r²SCAN gives As_{Si} in ThSi2-type YSi₂ in I4₁/amd (1 of 20 replaced) a substitution energy of 0.02 eV.

r²SCAN+rVV10 predicts that Ag_{Fe} (site 3 of 3) in MnFe₂Pt₂Ni in P4/mmm (1 of 16 replaced) (remark: not the ground state; doubtful: it includes the strain energy of another functional's geometry) has a substitution energy of 1.13 eV.

r²SCAN+D3(BJ) gives Se substituting for Mg in Mg3N2 in Ia-3 (1 in 24) a substitution energy of 4.72 eV.

PET-OMat-S (machine-learned potential) predicts that a vanadium substitutional on Si in Co₃Si in P6₃/mmc (1 of 6 replaced) has a substitution energy of 0.47 eV.

HSE06 gives Ca_{Mg} (4-fold site) in Mg₂SiO₄ in Cmc2₁ (1 of 12 replaced) (remark: doubtful: it includes the strain energy of another functional's geometry) a substitution energy of -0.16 eV.

HSE06 predicts that F_{N} in CuBC₄N₄ in P4̄3m (1 of 16 replaced) (remark: doubtful: it includes the strain energy of another functional's geometry) has a substitution energy of 1.07 eV.

HSE06 gives Bi_{Sb} in Sr₄SbTe₃ in Pm3̄m (1 of 4 replaced) a substitution energy of 0.21 eV.

HSE06 gives Bi substituting for Ca in CaGe2O5 in Pbam (1 in 4) (remark: doubtful: it includes the strain energy of another functional's geometry) a substitution energy of 7.40 eV.

PET-OMat-S (machine-learned potential) predicts that Pt_{Pd} (site 2 of 2) in D022 TaPd₃ (1 of 27 replaced) has a substitution energy of -0.44 eV.

r²SCAN gives Ni substituting for Au (site 2 of 3) in Ba2Au4Ga3Sn in C222 (1 in 12) a substitution energy of 0.80 eV.

PET-OMat-S (machine-learned potential) gives N_{S} (site 1 of 4) in 6R-TaS₂ in R3m (1 of 16 replaced) (remark: doubtful: it includes the strain energy of another functional's geometry) a substitution energy of 0.24 eV.

r²SCAN gives As_{Cu} in chalcopyrite CuGaTe₂ (1 of 8 replaced) a substitution energy of 2.19 eV.

HSE06 predicts that Bi substituting for Te in rock-salt SnTe in Fm-3m (1 in 16) (remark: doubtful: it includes the strain energy of another functional's geometry) has a substitution energy of 1.10 eV.

LDA gives Ga_{Ge} (site 6 of 8) in SnGe₈Si₃ in P1 (1 of 16 replaced) (remark: doubtful: it includes the strain energy of another functional's geometry) a substitution energy of 0.25 eV.

SevenNet-0 (machine-learned potential) predicts that Si_{Al} (site 3 of 3) in Sc₆InAl₅ in C2/m (1 of 10 replaced) has a substitution energy of -0.54 eV.

MACE-MPA-0+D3(BJ) (machine-learned potential) gives B_{Ga} in In₃Ga₂AlSb₆ in P4̄m2 (1 of 4 replaced) a substitution energy of 1.70 eV.

r²SCAN gives As_{O} (site 5 of 5) in monoclinic Y₂O₃ in C2/m (1 of 18 replaced) a substitution energy of 7.69 eV.

MS-B86bl gives S substituting for O in CaNi3O4 in Pm-3n (1 in 16) (remark: doubtful: it includes the strain energy of another functional's geometry) a substitution energy of 2.75 eV.

r²SCAN predicts that Zn_{Al} in CrAlF₆ in P3̄1c (1 of 6 replaced) has a substitution energy of 6.66 eV.

PBEsol gives Ir substituting for Ta in Ba4Ta2O9 in P63/m (1 in 4) a substitution energy of 8.41 eV.

r²SCAN+D3(BJ) predicts that Li_{Mg} in CaMgAg₄ in F4̄3m (1 of 4 replaced) (remark: doubtful: it includes the strain energy of another functional's geometry) has a substitution energy of 0.00 eV.

r²SCAN+D3(BJ)-ATM gives Zn_{Nb} (12-fold site) in Nb₅Te₄ in I4/m (1 of 25 replaced) a substitution energy of 0.87 eV.

r²SCAN gives Bi_{W} (next to 5 S and 1 Te) in a sheet of W₂S₃Te (1 of 12 replaced) a substitution energy of 4.53 eV.

PET-OMat-S (machine-learned potential) gives Al_{In} in WIr₂In in P4/mmm (1 of 8 replaced) a substitution energy of -1.08 eV.

PBEsol+D3 gives P substituting for S (next to 3 Hg and 1 Zn) in HgZn3S3Te in P3m1 (1 in 12) (remark: doubtful: it includes the strain energy of another functional's geometry) a substitution energy of 1.18 eV.

r²SCAN gives Na_{Ru} in Ru₂Al₃ in I4/mmm (1 of 10 replaced) a substitution energy of 3.62 eV.

HSE06 gives O_{F} (site 1 of 6) in MgScAg₂F₇ in Imm2 (1 of 28 replaced) a substitution energy of 3.86 eV.

PBEsol predicts that Sn_{Al} (site 1 of 2) in InAl₂BP₄ in R3m (1 of 8 replaced) has a substitution energy of 1.80 eV.

HSE06 gives Rh_{Ge} (site 2 of 2) in α-Ge₃N₄ (1 of 12 replaced) a substitution energy of 4.23 eV.

r²SCAN+rVV10+SOC predicts that Pb_{In} in LiZrPdIn in F4̄3m (1 of 8 replaced) has a substitution energy of 0.85 eV.

PBEsol gives Bi_{Ge} (next to 2 Ge, 3 Si and 5 W) in W₄MoGe₅Si₅ in P1 (1 of 10 replaced) a substitution energy of 3.07 eV.

HSE06 gives Sn_{V} in V₂NAs in P6₃/mmc (1 of 16 replaced) a substitution energy of 5.57 eV.